Computed values

| Formula | Case | Method | Remark | Log10 of the rate constant of crossing the barrier in s⁻¹ (from the adsorbed state, 100 °C) | Log10 of the rate constant of crossing the barrier in s⁻¹ (from the adsorbed state, 200 °C) | Log10 of the rate constant of crossing the barrier in s⁻¹ (from the adsorbed state, 300 °C) | Log10 of the rate constant of crossing the barrier in s⁻¹ (from the adsorbed state, 400 °C) |
|---|---|---|---|---|---|---|---|
| hydroxylated anatase TiO2(001) with 4.7×10¹⁴ cm⁻² terminal OH groups | reaction O-H* + TiBr4 → O-TiBr3* + HBr (first ligand exchange), slab model with a 1.28 nm² lateral cell | transition-state theory on r2SCAN+rVV10 | this method missed its lab check on barriers; a lower path may exist; other bonds change too | 3.2 | 5.2 | 6.6 | 7.5 |